Calculated properties

crystal	case	theory	remark	result
antipolar Pbca-HfO2 with 3.12% of the host cations replaced by silicon and 3.12% by titanium	fully relaxed Hf30SiTiO64 supercell, one special quasi-random structure	LDA	not checked against measurements	theoretical band gap (counting any defect levels) 3.02 eV
second intermediate in the aqueous cleavage of the Si-O bond of Si(C6H5)(OH)2-OSiH3 (a cluster model of a low-k film or a silane's monolayer) by water (helped by H3PO4)	3 further explicit waters, etchant at 1 mol/L, associative path; at this point: adduct	ωB97M-V/SMD//B3LYP-D4	-	Wiberg bond index of the Si–O bond to the leaving group 0.47; q_IAO(central Si) 1.75 e; IAO charge on the leaving O -0.99 e
MoOCl4_ad on the Si termination of tetragonal MoSi2(112) already bearing I adatoms at an areal density of 5.6 nm⁻²	surface cell area 1.24 nm²	optB88-vdW//rev-vdW-DF2	the search may have missed a lower arrangement of the layer; a rough estimate, and no saddle; the path's top lies elsewhere	penetration energy of the molecule through the preadsorbed layer vs. gas phase 0.42 eV
amorphous In-Zn oxide (In:Zn = 1:1)	Zn atom (bonded to 4 O; 3.39 Å from the defect) at an O vacancy with one H 3.6 Å away (charge -1; as H on metal; the missing O was bonded to 1 In and 3 Zn; the metals nearest to the vacant site are In at 2.0 Å, Zn at 2.1 Å, In at 2.4 Å, In at 2.6 Å and Zn at 3.1 Å)	r²SCAN	such values missed their lab check; a learned potential made the glass; it may ionize in a larger cell; metals trap two of the electrons, and in HSE06 such forms are almost never as stable as charge +1	⁶⁷Zn quadrupolar coupling constant C_Q -25.3 MHz; quadrupole asymmetry parameter η 0.31